Simulation summary

When an O atom (bonded to 3 Ga; 3.66 Å from the defect) at an O vacancy holding two H (charge 0; as two H on metals; the missing O was bonded to 3 Ga; nearest metals Ga at 1.7 Å, Ga at 1.9 Å, Ga at 2.1 Å, Zn at 2.9 Å and Ga at 3.0 Å) in amorphous oxide of Ga and Zn in the atomic ratio 5:1 is calculated with r2SCAN meta-GGA (remark: not checked against measurements; a learned potential made the glass; with the core hole its sign may differ), the initial-state O 1s binding-energy shift (relative to its element's mean in the defect-free film) is 0.05 eV and the initial-state O 1s binding-energy shift (relative to the same atom without the defect) is -0.23 eV.
When an O atom (bonded to 1 Ga and 3 Zn; 3.49 Å from the defect) at interstitial H (charge -1; as a hydroxyl; nearest metals Zn at 2.5 Å, Zn at 2.5 Å, Zn at 2.8 Å, Zn at 2.9 Å and Ga at 3.0 Å) in amorphous oxide of Ga and Zn in the atomic ratio 1:5 is calculated with r2SCAN meta-GGA (remark: not checked against measurements; a learned potential made the glass; metals trap two of the electrons, and in HSE06 such forms are almost never as stable as charge +1; includes a lasting rearrangement of the glass; without the cell's charged background, about 0.2 eV higher per unit of positive charge; with the core hole its sign may differ), the initial-state O 1s binding-energy shift (relative to its element's mean in the defect-free film) is 0.45 eV and the initial-state O 1s binding-energy shift (relative to the same atom without the defect) is 0.13 eV.
When an O atom (bonded to 1 In, 1 Ga and 1 Zn; 3.44 Å from the defect) at interstitial H (charge -1; as a hydroxyl; nearest metals Zn at 2.3 Å, Zn at 2.4 Å, Ga at 2.6 Å, In at 2.6 Å and In at 3.0 Å) in amorphous In-Ga-Zn-O (In:Ga:Zn = 1:3:2) is calculated with r2SCAN meta-GGA (remark: not checked against measurements; a learned potential made the glass; metals trap two of the electrons, and in HSE06 such forms are almost never as stable as charge +1; without the cell's charged background, about 0.2 eV higher per unit of positive charge; with the core hole its sign may differ), the initial-state O 1s binding-energy shift (relative to its element's mean in the defect-free film) is -0.30 eV and the initial-state O 1s binding-energy shift (relative to the same atom without the defect) is 0.04 eV.
We ran r2SCAN meta-GGA on an O atom (bonded to 3 Ga; 2.67 Å from the defect) at interstitial H (charge -1; as a hydroxyl; nearest metals Ga at 2.2 Å, Ga at 2.2 Å, Zn at 2.4 Å, Ga at 2.9 Å and Ga at 3.1 Å) in amorphous oxide of Ga and Zn in the atomic ratio 2:1 (remark: not checked against measurements; a learned potential made the glass; metals trap two of the electrons; without the cell's charged background, about 0.2 eV higher per unit of positive charge; with the core hole its sign may differ) and found that its initial-state O 1s binding-energy shift (relative to its element's mean in the defect-free film) is 0.46 eV and its initial-state O 1s binding-energy shift (relative to the same atom without the defect) is -0.22 eV.
We ran r2SCAN meta-GGA on an O atom (bonded to 1 In, 1 Ga and 2 Zn; 2.86 Å from the defect) at an O vacancy holding two H (charge +2; as one H on metal and a hydroxyl; the missing O was bonded to 3 In and 1 Zn; nearest metals In at 2.1 Å, In at 2.3 Å, Zn at 2.3 Å, In at 2.6 Å and Ga at 3.3 Å) in amorphous In-Ga-Zn oxide (In:Ga:Zn = 4:1:1) (remark: not checked against measurements; a learned potential made the glass; without the cell's charged background, about 0.2 eV higher per unit of positive charge; with the core hole its sign may differ) and found that its initial-state O 1s binding-energy shift (relative to its element's mean in the defect-free film) is 0.46 eV and its initial-state O 1s binding-energy shift (relative to the same atom without the defect) is 0.54 eV.
We ran r2SCAN meta-GGA on an O atom (bonded to 2 Ga and 1 Zn; 3.54 Å from the defect) at interstitial H (charge +1; as a hydroxyl; nearest metals Ga at 2.5 Å, In at 2.6 Å, In at 2.8 Å, In at 2.8 Å and In at 3.1 Å) in amorphous In-Ga-Zn-O (In:Ga:Zn = 2:3:1) (remark: not checked against measurements; a learned potential made the glass; without the cell's charged background, about 0.2 eV higher per unit of positive charge; with the core hole its sign may differ) and found that its initial-state O 1s binding-energy shift (relative to its element's mean in the defect-free film) is -0.17 eV and its initial-state O 1s binding-energy shift (relative to the same atom without the defect) is -0.07 eV.
When an O atom (bonded to 3 Ga; 3.22 Å from the defect) at interstitial H (charge -1; as a hydroxyl; nearest metals Zn at 2.4 Å, Ga at 2.5 Å, Ga at 2.6 Å, Zn at 2.7 Å and Ga at 3.0 Å) in amorphous oxide of Ga and Zn in the atomic ratio 1:1 is calculated with r2SCAN meta-GGA (remark: not checked against measurements; a learned potential made the glass; metals trap two of the electrons; includes a lasting rearrangement of the glass; without the cell's charged background, about 0.2 eV higher per unit of positive charge; with the core hole its sign may differ), the initial-state O 1s binding-energy shift (relative to its element's mean in the defect-free film) is 0.48 eV and the initial-state O 1s binding-energy shift (relative to the same atom without the defect) is -0.09 eV.
We ran r2SCAN meta-GGA on an O atom (bonded to 3 Ga; 3.52 Å from the defect) at interstitial H (charge -1; as a hydroxyl; nearest metals Ga at 2.3 Å, Ga at 2.8 Å, Ga at 2.8 Å, Ga at 2.8 Å and Ga at 3.2 Å) in amorphous oxide of In and Ga in the atomic ratio 1:5 (remark: not checked against measurements; a learned potential made the glass; the structure isn't a minimum in HSE06; metals trap two of the electrons, and in HSE06 such forms are almost never as stable as charge +1; without the cell's charged background, about 0.2 eV higher per unit of positive charge; with the core hole its sign may differ) and found that its initial-state O 1s binding-energy shift (relative to its element's mean in the defect-free film) is -0.36 eV and its initial-state O 1s binding-energy shift (relative to the same atom without the defect) is -0.39 eV.
We ran r2SCAN meta-GGA on an O atom (bonded to 1 In and 2 Ga; 2.69 Å from the defect) at interstitial H (charge -1; as H on metal; nearest metals Ga at 1.5 Å, Ga at 1.9 Å, Ga at 2.8 Å, In at 3.0 Å and Ga at 3.1 Å) in amorphous oxide of In and Ga in the atomic ratio 1:2 (remark: not checked against measurements; a learned potential made the glass; usually not the lowest form at this charge; without the cell's charged background, about 0.2 eV higher per unit of positive charge; with the core hole its sign may differ) and found that its initial-state O 1s binding-energy shift (relative to its element's mean in the defect-free film) is -0.26 eV and its initial-state O 1s binding-energy shift (relative to the same atom without the defect) is -0.06 eV.
When an O atom (bonded to 3 In and 1 Ga; 3.86 Å from the defect) at an O vacancy (charge 0; the missing O was bonded to 2 In and 1 Ga; nearest metals In at 1.7 Å, Ga at 1.9 Å, In at 2.4 Å, In at 3.4 Å and In at 3.4 Å) in amorphous oxide of In and Ga in the atomic ratio 2:1 is calculated with r2SCAN meta-GGA (remark: not checked against measurements; a learned potential made the glass; it may ionize in a larger cell; with the core hole its sign may differ), the initial-state O 1s binding-energy shift (relative to its element's mean in the defect-free film) is -0.38 eV and the initial-state O 1s binding-energy shift (relative to the same atom without the defect) is 0.11 eV.
When an O atom (bonded to 2 In and 2 Zn; 2.73 Å from the defect) at interstitial H (charge +1; as a hydroxyl; nearest metals In at 2.6 Å, In at 2.7 Å, In at 2.8 Å, In at 2.9 Å and In at 3.0 Å) in amorphous oxide of In and Zn in the atomic ratio 2:1 is calculated with r2SCAN meta-GGA (remark: not checked against measurements; a learned potential made the glass; without the cell's charged background, about 0.2 eV higher per unit of positive charge; with the core hole its sign may differ), the initial-state O 1s binding-energy shift (relative to its element's mean in the defect-free film) is -0.15 eV and the initial-state O 1s binding-energy shift (relative to the same atom without the defect) is -0.02 eV.
When an O atom (bonded to 2 In, 1 Ga and 1 Zn; 2.95 Å from the defect) at an O vacancy holding one H (charge -1; as H on metal; the missing O was bonded to 1 In, 1 Ga and 2 Zn; nearest metals In at 1.7 Å, Zn at 2.1 Å, Zn at 2.2 Å, Ga at 2.6 Å and Ga at 3.5 Å) in amorphous In-Ga-Zn-O (In:Ga:Zn = 1:1:2) is calculated with r2SCAN meta-GGA (remark: not checked against measurements; a learned potential made the glass; metals trap two of the electrons, and in HSE06 such forms are almost never as stable as charge +1; without the cell's charged background, about 0.2 eV higher per unit of positive charge; with the core hole its sign may differ), the initial-state O 1s binding-energy shift (relative to its element's mean in the defect-free film) is 0.32 eV and the initial-state O 1s binding-energy shift (relative to the same atom without the defect) is 0.03 eV.